Calculations on the (100) surface of HfO2 [Pca21] (5.2 Å film) with DFT-PBE (remark: doubtful: it includes the strain energy of another functional's geometry) yield a surface energy per unit area of 1.14 J m-2.
Calculations on a (11$\bar{2}$0)-oriented surface of Mg$_{2}$SSe [R$\bar{3}$m] (9.4 Å thick layer) with DFT (r2SCAN) (remark: doubtful: it includes the strain energy of another functional's geometry) yield a surface energy per unit area of 0.93 J m-2.
With DFT-PBEsol, we obtain for a (11$\bar{2}$0)-oriented surface of Ca$_{4}$Sb$_{2}$Se [P$\bar{6}$m2] (7.4 Å thick layer) a surface energy per unit area of 0.59 J m-2.
Calculations on a (10$\bar{1}$0)-oriented surface of C$_{2}$TaV [R$\bar{3}$m] (5.3 Å thick layer) with DFT-PBEsol yield a surface energy per unit area of 3.64 J m-2.